Task: estimate the SOGGA result for a copper substitutional on nickel (4-fold site) in Ga2Ni4La2Ca (C2/m) (1 out of 12).
Answer: density of states within about 0.4 eV of the Fermi level 0.662 states/eV per atom

Q: What does r²SCAN give for the (001) surface plane of LiCdBO3 (lithium cadmium borate) (P-1) (t_film = 16.5 Å)?
A: The surface energy is 0.40 J/m2.